Relaxed structures from a DFT study of these cases:
- a Zn vacancy with added 2 H near the interface of amorphous Al2O3 on ZnO(11-20)
- a Zn vacancy near the interface of amorphous Al2O3 on ZnO(11-20)

They can include metastable forms and reference structures, such as a clean host or a free molecule. Learned potentials proposed many of the starting structures, and made any amorphous part.

A periodic cell (Al50H2O139Zn63), relaxed in r2SCAN:
254
Lattice="11.2082 0 0 0 10.4233 0 0 0 24.4161" pbc="T T T"
Zn 7.514 2.716 0.259
O 3.932 7.177 0.517
O 9.677 1.746 0.593
Zn 3.821 5.177 0.619
O 7.554 10.068 0.588
Zn 9.547 10.213 0.596
O 7.537 4.628 0.704
O 3.774 2.096 0.844
Zn 1.856 2.634 0.796
O 1.859 4.635 0.757
O 9.461 7.295 0.843
Zn 1.98 7.928 0.776
Zn 7.624 7.95 0.819
O 1.985 9.829 0.804
Zn 3.731 0.087 0.934
Zn 9.296 5.262 0.943
O 6.722 2.098 2.187
Zn 6.726 0.141 2.304
Zn 10.34 2.534 2.261
O 4.722 4.666 2.288
Zn 6.631 5.225 2.26
Zn 4.817 7.823 2.262
O 4.871 9.812 2.33
O 10.374 9.784 2.349
O 1.034 1.98 2.393
Zn 4.88 2.699 2.39
O 10.401 4.533 2.372
O 1.118 7.194 2.437
O 6.675 7.222 2.358
Zn 10.472 7.828 2.436
Zn 1.024 10.414 2.354
Zn 1.03 5.241 2.473
O 3.905 1.979 3.937
O 9.475 1.973 3.935
Zn 7.614 2.634 3.854
O 7.582 4.607 3.918
O 3.908 7.22 3.915
O 7.608 9.805 3.9
Zn 2.029 2.582 3.983
O 2.022 4.562 4.006
Zn 3.871 5.244 3.961
Zn 9.456 5.179 4.002
O 9.482 7.16 4.003
Zn 2.043 7.847 4.032
Zn 7.615 7.821 3.974
O 2.026 9.817 3.977
Zn 3.904 10.416 3.959
Zn 9.475 10.417 3.974
O 6.721 1.966 5.51
Zn 4.854 2.595 5.546
Zn 10.437 2.568 5.546
O 1.1 1.954 5.605
O 10.432 4.547 5.591
O 4.821 4.576 5.555
Zn 1.087 5.183 5.626
Zn 6.693 5.202 5.553
O 1.098 7.162 5.627
O 6.699 7.178 5.597
Zn 4.835 7.811 5.569
Zn 10.431 7.786 5.607
O 4.84 9.783 5.552
O 10.428 9.766 5.583
Zn 1.086 10.398 5.593
Zn 6.709 10.403 5.557
Zn 7.686 2.547 7.126
O 7.647 4.528 7.141
O 3.92 1.947 7.152
O 9.552 1.913 7.189
Zn 2.059 2.565 7.208
O 2.046 4.539 7.222
Zn 9.514 5.148 7.231
Zn 3.91 5.19 7.191
O 9.502 7.129 7.219
O 3.92 7.157 7.195
Zn 2.052 7.764 7.242
Zn 7.631 7.78 7.223
O 2.043 9.742 7.186
O 7.657 9.752 7.156
Zn 3.926 10.376 7.207
Zn 9.517 10.354 7.242
Zn 4.957 2.554 8.681
Zn 6.716 5.164 8.749
O 6.786 1.897 8.762
Zn 10.493 2.499 8.806
O 4.853 4.507 8.792
O 10.467 4.476 8.829
Zn 10.463 7.734 8.813
Zn 4.837 7.87 8.827
O 4.835 9.79 8.78
Zn 6.679 10.322 8.803
Zn 1.126 10.369 8.779
O 1.183 1.91 8.869
Zn 1.123 5.097 8.862
O 1.121 7.086 8.864
O 6.702 7.129 8.853
O 10.493 9.713 8.853
O 7.677 4.47 10.303
O 7.728 9.66 10.33
H 4.222 0.967 10.364
O 9.612 1.813 10.436
O 4.064 1.933 10.386
Zn 7.749 2.49 10.353
Zn 3.94 5.115 10.412
O 9.557 7.044 10.413
O 3.939 7.077 10.405
Zn 7.688 7.699 10.45
O 2.006 9.626 10.423
Zn 2.109 2.497 10.499
O 2.067 4.48 10.484
Zn 9.549 5.053 10.483
Zn 2.065 7.6 10.48
H 2.961 9.811 10.469
Zn 9.582 10.24 10.546
O 4.915 9.738 11.864
O 6.817 1.812 12.014
Zn 10.648 2.353 12.012
Zn 6.823 5.077 11.975
Zn 4.864 7.795 12.002
Zn 6.78 10.179 12.001
O 1.327 1.758 12.147
O 10.53 4.329 12.074
O 4.918 4.482 12.057
Zn 10.45 7.58 12.078
Zn 4.955 2.489 12.153
Zn 1.163 5.052 12.224
O 6.713 7.047 12.208
O 1.213 7.119 12.246
O 10.523 9.563 12.2
Zn 1.163 10.228 12.267
O 8.012 4.107 13.113
O 9.203 6.489 13.191
O 8.06 9.243 13.158
O 2.661 9.393 13.205
O 9.316 1.515 13.405
O 3.748 1.59 13.365
Al 7.77 2.422 13.408
O 2.488 4.155 13.37
O 3.768 6.771 13.37
Al 4.184 10.293 13.415
Al 9.653 4.807 13.642
Al 4.024 5.02 13.554
Al 7.827 7.544 13.556
Al 2.304 7.736 13.584
Al 2.208 2.386 13.79
Al 9.569 9.921 13.897
O 0.574 2.862 14.348
O 0.2 5.53 14.348
O 5.504 9.964 14.466
O 11.096 0.239 14.585
Al 10.397 1.933 14.838
O 6.784 1.99 14.795
O 4.92 4.219 14.832
O 9.929 8.322 14.83
O 9.515 3.691 15.077
O 1.361 8.105 15.088
Al 11.139 7.059 15.151
Al 1.268 4.34 15.304
O 7.499 7.314 15.312
Al 6.769 0.254 15.365
O 8.539 10.377 15.499
O 2.387 0.389 15.72
O 2.723 5.546 15.704
Al 0.976 9.845 15.712
O 2.519 2.986 15.751
Al 6.162 3.212 15.932
Al 3.784 4.154 16.236
O 6.862 4.851 16.244
O 4.957 7.704 16.32
Al 8.953 7.783 16.262
Al 6.288 6.519 16.415
O 10.132 1.801 16.6
O 10.286 6.642 16.637
Al 9.957 3.558 16.787
Al 3.16 1.504 16.852
O 4.652 2.681 16.91
O 0.352 4.352 16.881
Al 3.424 6.741 16.976
O 6.327 0.074 17.058
Al 9.429 0.17 17.08
O 11.076 9.722 17.205
O 7.275 2.743 17.341
O 4.538 5.369 17.458
Al 5.015 9.126 17.607
O 1.712 6.818 17.732
O 8.685 8.789 17.664
O 3.922 0.065 17.842
Al 7.414 4.572 17.909
Al 0.165 5.909 17.985
O 7.188 6.578 17.991
O 9.182 4.429 18.149
Al 7.012 1.26 18.22
O 2.147 1.618 18.432
O 3.864 7.895 18.404
O 8.663 0.733 18.617
O 2.764 4.171 18.877
Al 7.571 8.084 18.865
Al 11.092 9.037 18.863
Al 4.492 4.502 19.034
Al 1.31 3.062 19.107
O 10.669 7.314 19.126
Al 2.348 7.663 19.148
O 6.127 9.102 19.134
Al 2.821 0.153 19.19
O 6.249 4.172 19.226
O 1.621 9.258 19.304
O 10.853 2.391 19.366
O 0.372 4.759 19.411
Al 9.953 3.954 19.749
O 6.272 1.478 19.909
Al 9.67 1.265 20.084
O 10.374 9.953 20.199
O 8.628 2.779 20.311
Al 5.714 10.258 20.437
Al 6.953 3.136 20.516
O 2.17 6.655 20.494
O 8.137 7.731 20.492
Al 9.785 6.963 20.646
Al 2.314 4.818 20.675
O 3.908 10.312 20.651
O 4.181 4.742 20.783
O 1.755 3.052 20.879
O 9.458 5.234 20.911
O 6.862 4.385 21.805
O 11.02 7.632 21.773
O 6.632 9.659 21.83
O 1.372 0.174 22.032
O 10.129 1.186 21.976
Al 10.868 9.941 21.963
Al 5.272 5.09 22.107
O 5.445 6.85 22.144
Al 7.091 7.791 22.112
Al 1.638 1.98 22.212
Al 1.593 7.104 22.151
Al 3.13 10.123 22.336
O 1.821 5.282 22.372
Al 8.632 4.946 22.511
O 2.922 8.283 22.537
O 3.293 1.587 22.72
O 8.466 6.797 22.785
O 8.768 3.304 23.118
Al 10.108 2.276 23.377
Al 4.568 7.933 23.409
O 10.156 9.229 23.445
O 0.666 2.78 23.505
O 4.614 4.182 23.505
O 6.117 1.584 23.626
O 10.289 5.326 23.601
Al 10.214 7.367 23.556
O 4.508 9.82 23.572
Al 6.353 10.173 23.602
Al 4.547 2.405 23.67
Al 0.833 5.089 23.779
O 6.382 8.258 23.806
O 0.865 6.996 23.922

A periodic cell (Al50H2O139Zn63), relaxed in r2SCAN:
254
Lattice="11.2082 0 0 0 10.4233 0 0 0 24.4161" pbc="T T T"
Zn 7.52 2.718 0.257
O 3.928 7.183 0.519
O 9.656 1.751 0.588
Zn 3.817 5.184 0.626
O 7.555 10.075 0.584
Zn 9.544 10.217 0.59
O 7.537 4.637 0.686
O 3.772 2.099 0.839
Zn 1.856 2.642 0.786
O 1.858 4.644 0.759
O 9.46 7.301 0.844
Zn 1.981 7.939 0.776
Zn 7.625 7.958 0.825
O 1.981 9.843 0.771
Zn 3.727 0.093 0.938
Zn 9.293 5.272 0.945
O 6.72 2.103 2.166
Zn 10.338 2.54 2.246
Zn 6.632 5.227 2.248
Zn 6.722 0.147 2.298
O 4.725 4.669 2.285
Zn 4.819 7.824 2.266
O 4.872 9.812 2.32
O 10.377 9.784 2.33
Zn 1.024 10.417 2.333
O 1.027 1.981 2.372
Zn 4.881 2.705 2.381
O 10.402 4.537 2.362
O 1.121 7.199 2.428
O 6.675 7.221 2.355
Zn 10.474 7.832 2.437
Zn 1.028 5.249 2.475
Zn 7.609 2.633 3.836
O 3.903 1.976 3.916
O 9.464 1.97 3.906
O 7.581 4.605 3.903
O 3.911 7.217 3.913
O 2.027 9.814 3.946
O 7.607 9.802 3.879
Zn 2.03 2.582 3.952
O 2.026 4.56 3.993
Zn 3.873 5.244 3.961
Zn 9.453 5.18 3.992
O 9.482 7.158 3.996
Zn 2.047 7.848 4.027
Zn 7.616 7.82 3.971
Zn 3.9 10.413 3.95
Zn 9.472 10.416 3.952
O 6.71 1.956 5.479
Zn 4.848 2.587 5.528
Zn 10.434 2.566 5.509
O 4.823 4.567 5.55
Zn 6.69 5.198 5.538
O 4.837 9.772 5.531
O 10.434 9.754 5.54
Zn 6.699 10.393 5.535
O 1.088 1.943 5.55
O 10.435 4.543 5.571
Zn 1.09 5.18 5.615
O 1.102 7.154 5.612
O 6.703 7.17 5.589
Zn 4.837 7.804 5.574
Zn 10.436 7.779 5.603
Zn 1.09 10.389 5.573
O 3.911 1.928 7.122
O 9.528 1.907 7.133
Zn 7.671 2.542 7.09
Zn 2.053 2.554 7.141
O 7.646 4.521 7.126
O 2.042 9.728 7.15
O 7.67 9.734 7.11
O 2.053 4.527 7.2
Zn 9.515 5.14 7.208
Zn 3.914 5.175 7.193
O 3.931 7.139 7.198
O 9.515 7.114 7.218
Zn 2.061 7.757 7.23
Zn 7.645 7.768 7.212
Zn 9.524 10.348 7.192
Zn 3.916 10.354 7.2
O 6.778 1.886 8.729
Zn 4.938 2.51 8.659
Zn 10.478 2.487 8.736
Zn 6.704 5.146 8.729
O 4.901 9.768 8.717
O 1.14 1.891 8.755
O 4.851 4.47 8.797
O 10.477 4.466 8.801
Zn 1.136 5.106 8.841
O 6.722 7.108 8.846
Zn 10.508 7.725 8.801
Zn 4.853 7.868 8.828
O 10.461 9.692 8.785
Zn 1.151 10.318 8.8
Zn 6.722 10.31 8.76
O 1.156 7.072 8.857
H 4.052 0.887 10.3
O 4.022 1.867 10.342
Zn 2.087 2.47 10.332
Zn 7.729 2.486 10.306
O 7.684 4.462 10.286
O 7.766 9.642 10.299
O 9.572 1.795 10.359
Zn 9.56 5.04 10.437
Zn 3.926 5.108 10.405
O 9.581 7.028 10.429
O 3.99 7.057 10.417
Zn 7.713 7.683 10.423
Zn 2.176 7.803 10.404
O 1.877 9.661 10.411
O 2.07 4.448 10.454
Zn 9.633 10.219 10.489
Zn 10.554 2.353 11.923
Zn 6.865 10.208 11.935
O 1.224 1.78 11.977
O 6.826 1.839 12.007
O 10.534 4.331 12.044
Zn 6.824 5.049 11.951
Zn 10.534 7.635 12.004
Zn 4.924 7.736 12.014
O 5.047 9.661 11.956
Zn 4.941 2.47 12.073
O 4.932 4.468 12.067
Zn 1.19 10.185 12.102
Zn 1.175 5.092 12.167
O 6.82 7.009 12.23
O 1.244 7.116 12.216
O 10.472 9.592 12.224
O 8.047 4.152 13.124
O 8.013 9.269 13.221
O 3.659 1.577 13.251
O 2.512 4.148 13.304
O 2.647 9.412 13.275
Al 4.181 10.295 13.344
O 9.318 1.541 13.397
Al 2.114 2.419 13.409
Al 7.773 2.458 13.412
O 9.399 6.57 13.395
O 3.789 6.761 13.385
Al 9.718 4.785 13.636
Al 4.032 5.003 13.577
Al 7.888 7.55 13.581
Al 2.305 7.723 13.557
Al 9.538 9.986 13.895
O 0.255 5.425 14.325
O 0.682 2.797 14.365
O 11.094 0.276 14.586
O 5.244 10.103 14.685
O 6.766 2.009 14.778
Al 10.434 1.953 14.837
O 4.895 4.164 14.857
O 9.955 8.467 14.927
Al 10.986 6.987 14.961
O 1.274 8.024 15.022
O 9.559 3.658 15.056
O 7.525 7.342 15.328
Al 6.697 0.287 15.395
Al 1.3 4.277 15.355
O 8.482 0.018 15.514
H 3.074 10.073 15.647
O 2.751 5.512 15.687
Al 0.764 9.673 15.685
O 2.316 0.193 15.909
Al 6.164 3.223 15.935
O 2.473 2.98 16.038
O 6.85 4.87 16.242
Al 3.789 4.137 16.293
O 4.963 7.704 16.334
Al 8.968 7.823 16.297
Al 6.313 6.546 16.416
O 10.143 1.804 16.604
O 10.259 6.623 16.557
Al 9.933 3.553 16.794
O 0.315 4.356 16.877
Al 3.162 1.583 17
O 4.699 2.675 16.971
Al 3.423 6.724 16.974
O 6.327 0.087 17.109
Al 9.383 0.205 17.089
O 11.018 9.725 17.229
O 7.303 2.761 17.327
O 4.524 5.365 17.494
Al 5.023 9.134 17.64
O 1.706 6.802 17.712
O 8.654 8.808 17.692
O 3.916 0.081 17.866
Al 7.404 4.591 17.915
Al 0.141 5.908 17.936
O 7.18 6.581 18.006
O 9.169 4.446 18.148
Al 7.004 1.299 18.24
O 3.835 7.914 18.391
O 2.138 1.6 18.529
O 8.649 0.758 18.635
O 2.767 4.162 18.921
Al 7.557 8.083 18.889
Al 11.063 9.039 18.878
Al 1.294 3.082 19.141
Al 4.494 4.5 19.064
O 10.643 7.311 19.095
Al 2.321 7.643 19.135
Al 2.811 0.115 19.234
O 6.252 4.169 19.236
O 6.108 9.088 19.165
O 1.596 9.237 19.305
O 10.842 2.401 19.373
O 0.353 4.772 19.387
Al 9.946 3.968 19.747
O 6.262 1.491 19.927
Al 9.662 1.279 20.098
O 10.356 9.959 20.206
O 8.622 2.793 20.316
Al 6.953 3.149 20.541
O 2.171 6.651 20.496
O 8.139 7.731 20.505
Al 5.717 10.264 20.458
Al 9.788 6.961 20.638
Al 2.333 4.822 20.708
O 3.91 10.297 20.67
O 4.194 4.744 20.81
O 1.722 3.082 20.913
O 9.456 5.24 20.917
O 6.867 4.402 21.818
O 11.022 7.638 21.759
O 6.645 9.665 21.839
O 1.371 0.175 22.02
O 10.129 1.193 21.977
Al 10.864 9.946 21.963
Al 5.281 5.101 22.132
O 5.446 6.861 22.15
Al 7.094 7.797 22.126
Al 1.63 1.98 22.221
Al 1.593 7.116 22.151
O 1.839 5.301 22.395
Al 3.126 10.125 22.354
Al 8.636 4.955 22.522
O 2.921 8.288 22.542
O 3.29 1.591 22.717
O 8.466 6.804 22.796
O 8.77 3.309 23.111
Al 10.107 2.282 23.379
Al 4.568 7.94 23.416
O 10.15 9.233 23.437
O 0.663 2.767 23.517
O 4.617 4.186 23.517
O 6.116 1.59 23.614
O 10.292 5.332 23.601
Al 10.208 7.376 23.556
O 4.51 9.826 23.574
Al 6.354 10.18 23.606
Al 4.546 2.408 23.67
Al 0.835 5.118 23.791
O 6.38 8.263 23.813
O 0.856 7.016 23.92

A periodic cell (Al50H2O139Zn63, charge +2), relaxed in HSE06:
254
Lattice="11.2082 0 0 0 10.4233 0 0 0 24.4161" pbc="T T T"
Zn 7.564 2.687 0.232
O 3.97 7.15 0.495
O 9.678 1.728 0.557
Zn 3.857 5.144 0.595
O 7.573 10.025 0.595
Zn 9.569 10.191 0.562
O 1.883 4.613 0.728
O 7.575 4.58 0.711
O 3.801 2.072 0.82
Zn 1.876 2.607 0.756
O 9.489 7.263 0.797
Zn 2.016 7.904 0.752
Zn 7.651 7.913 0.816
O 2.024 9.802 0.8
Zn 3.767 0.062 0.914
Zn 9.332 5.23 0.879
O 6.718 2.074 2.194
Zn 10.353 2.521 2.229
Zn 6.651 5.193 2.245
Zn 6.733 0.125 2.295
O 10.413 4.522 2.346
O 4.735 4.65 2.286
O 6.692 7.196 2.35
Zn 4.838 7.802 2.254
O 4.878 9.794 2.342
O 10.392 9.767 2.326
Zn 1.043 10.4 2.328
O 1.047 1.968 2.361
Zn 4.88 2.68 2.381
Zn 1.044 5.223 2.437
O 1.134 7.179 2.411
Zn 10.484 7.809 2.395
Zn 7.613 2.63 3.84
O 9.474 1.968 3.907
O 7.584 4.603 3.932
Zn 3.873 5.24 3.945
O 3.916 7.221 3.923
O 7.609 9.799 3.913
Zn 3.908 10.416 3.949
Zn 9.479 10.413 3.93
O 3.904 1.981 3.95
Zn 2.023 2.582 3.952
O 2.021 4.565 3.996
Zn 9.46 5.175 3.961
O 9.491 7.16 3.977
Zn 2.046 7.844 4
Zn 7.622 7.811 3.959
O 2.031 9.816 3.984
Zn 6.699 0.004 5.53
O 6.695 1.982 5.508
Zn 10.416 2.583 5.513
Zn 6.682 5.215 5.541
O 1.082 1.968 5.583
Zn 4.834 2.629 5.556
O 4.802 4.612 5.585
O 10.421 4.563 5.582
Zn 1.077 5.201 5.597
O 1.102 7.185 5.622
O 6.693 7.195 5.599
Zn 4.829 7.812 5.567
Zn 10.43 7.793 5.571
O 4.827 9.794 5.594
O 10.417 9.777 5.575
Zn 1.07 10.415 5.569
Zn 3.843 0.045 7.12
Zn 7.629 2.599 7.11
O 9.492 1.946 7.159
O 3.896 2 7.187
Zn 2.023 2.621 7.167
O 2.02 4.595 7.229
O 7.616 4.577 7.174
Zn 3.887 5.22 7.21
Zn 9.495 5.176 7.198
O 3.915 7.221 7.25
O 9.5 7.16 7.204
Zn 2.029 7.798 7.226
Zn 7.632 7.788 7.205
O 2.012 9.784 7.221
O 7.618 9.771 7.178
Zn 9.489 10.392 7.184
Zn 1.016 0.016 8.753
Zn 6.782 0.008 8.787
O 1.097 1.97 8.806
O 6.706 1.961 8.759
Zn 4.825 2.604 8.821
Zn 10.426 2.562 8.759
O 10.432 4.536 8.835
Zn 6.671 5.2 8.761
Zn 10.455 7.759 8.79
O 4.831 9.85 8.827
O 4.798 4.606 8.867
Zn 1.096 5.162 8.86
O 1.132 7.164 8.895
O 6.683 7.194 8.866
Zn 4.819 7.784 8.881
O 10.397 9.743 8.856
H 4.453 10.4 9.534
Zn 7.653 2.605 10.327
O 9.486 1.843 10.368
O 3.955 1.891 10.402
Zn 2.142 2.548 10.357
O 7.598 4.572 10.373
O 9.509 7.092 10.386
O 7.593 9.678 10.435
O 2.039 4.564 10.495
Zn 9.489 5.101 10.463
Zn 3.916 5.189 10.522
Zn 2.098 7.735 10.477
Zn 7.64 7.684 10.488
O 1.812 9.74 10.477
Zn 9.488 10.285 10.505
O 3.992 7.243 10.581
H 2.637 10.212 10.646
Zn 10.494 2.41 11.924
O 1.166 1.8 11.991
O 6.755 1.881 11.989
Zn 4.8 2.449 12.05
Zn 10.411 7.567 12.032
O 10.472 4.36 12.06
Zn 6.764 5.127 12.092
Zn 6.838 10.334 12.052
O 4.852 4.552 12.185
Zn 1.091 5.119 12.17
O 1.148 7.159 12.181
O 6.796 7.159 12.32
Zn 4.901 7.709 12.295
O 10.252 9.543 12.265
Zn 0.902 10.267 12.318
O 5.133 9.697 12.859
O 7.983 4.133 13.177
O 9.235 6.505 13.211
O 2.48 9.406 13.176
O 9.299 1.547 13.371
O 3.544 1.661 13.404
Al 7.737 2.443 13.389
Al 2.003 2.491 13.44
O 2.389 4.224 13.402
O 3.646 6.79 13.464
Al 2.156 7.724 13.56
O 7.746 9.474 13.624
Al 9.65 4.797 13.66
Al 3.942 5.036 13.722
Al 7.926 7.595 13.729
Al 9.542 9.943 14.008
Al 3.546 0.056 14.065
O 0.564 2.838 14.349
O 0.172 5.537 14.343
O 5.235 9.883 14.325
O 11.168 0.218 14.522
O 6.701 1.832 14.676
Al 10.359 1.917 14.851
O 4.917 4.145 14.893
O 9.654 8.295 14.875
O 1.186 8.086 15.037
Al 6.983 0.074 15.131
O 9.521 3.647 15.09
Al 10.93 7.051 15.122
Al 1.322 4.325 15.268
O 7.421 7.101 15.321
O 2.588 0.224 15.603
O 8.74 0.224 15.551
O 2.822 5.495 15.662
Al 0.999 9.802 15.685
Al 6.103 3.035 15.888
O 2.454 2.965 15.953
Al 3.779 4.08 16.324
O 4.924 7.609 16.255
O 6.87 4.648 16.407
Al 6.243 6.343 16.509
Al 8.726 7.558 16.525
O 10.362 1.837 16.642
O 10.23 6.596 16.665
O 6.349 10.183 16.746
Al 10.127 3.58 16.753
O 0.424 4.46 16.819
Al 3.162 1.508 16.888
O 4.654 2.594 16.919
Al 3.484 6.694 16.957
Al 9.591 0.231 17.135
O 7.185 2.332 17.244
O 0.045 9.776 17.199
O 4.634 5.353 17.468
Al 5.066 9.042 17.517
O 1.819 6.833 17.702
O 8.921 8.902 17.674
O 3.978 0.012 17.788
O 7.339 6.984 17.782
Al 7.49 3.944 17.87
Al 0.257 5.929 17.968
O 9.195 4.228 18.102
Al 6.964 0.859 18.201
O 2.194 1.545 18.447
O 4.02 7.848 18.446
O 8.699 0.712 18.633
O 2.862 4.118 18.847
Al 11.175 9.01 18.837
Al 7.723 8.322 18.868
Al 4.587 4.448 19.039
O 6.304 9.424 19.037
Al 1.384 3.023 19.128
O 10.752 7.29 19.103
Al 2.904 0.09 19.181
O 6.329 4.045 19.186
Al 2.471 7.631 19.15
O 0.418 4.706 19.324
O 1.713 9.202 19.288
O 10.937 2.344 19.42
Al 10.018 3.907 19.721
O 6.314 1.46 19.93
Al 9.722 1.234 20.102
O 10.451 9.925 20.165
O 8.688 2.756 20.296
Al 7.014 3.062 20.541
O 2.233 6.6 20.464
O 8.189 7.774 20.457
Al 5.747 10.308 20.512
Al 9.828 6.958 20.621
O 3.96 10.276 20.645
Al 2.43 4.785 20.693
O 4.28 4.715 20.764
O 9.521 5.222 20.841
O 1.853 3.043 20.876
O 11.078 7.629 21.734
O 6.926 4.356 21.773
O 6.672 9.624 21.832
Al 10.919 9.893 21.94
O 1.419 0.143 22.006
O 10.146 1.125 21.961
Al 5.351 5.058 22.108
O 5.502 6.819 22.125
Al 1.644 7.082 22.118
Al 7.138 7.766 22.102
Al 1.694 1.942 22.19
Al 3.167 10.086 22.334
Al 8.71 4.921 22.443
O 1.895 5.267 22.361
O 2.977 8.251 22.5
O 3.345 1.542 22.7
O 8.531 6.769 22.707
O 8.834 3.295 23.076
Al 10.148 2.238 23.345
Al 4.615 7.897 23.39
O 10.198 9.199 23.42
O 0.704 2.711 23.47
O 4.67 4.143 23.484
O 10.345 5.315 23.549
Al 10.258 7.348 23.521
O 6.16 1.544 23.607
O 4.55 9.78 23.563
Al 6.391 10.131 23.608
Al 4.591 2.367 23.657
Al 0.884 5.103 23.753
O 6.431 8.217 23.785
O 0.909 6.986 23.882
